r2SCAN + transition-state theory with r2SCAN vibrations run on AlAu (P2_1/m), 0.2 at.% excess Al, cell with β = 92° (remark: this method missed its lab check on diffusion in compounds; a lower path may exist) finished: activation energy for net-transport (not tracer) diffusion of Au along the b axis at 300 °C = 1.06 eV, log10 D_Au (cm²/s) at 100 °C, ∥ b, net transport, not tracer = -18.5, log10 D_Au (cm²/s) at 300 °C, ∥ b, net transport, not tracer = -14.0, log10 D_Au (cm²/s) at 400 °C, ∥ b, net transport, not tracer = -12.5, Arrhenius prefactor for net Au transport diffusivity (not tracer diffusivity) along b = 2e-05 cm²/s, ΔV* for Au diffusion ∥ b (net transport, not tracer) = 0.65 atomic volumes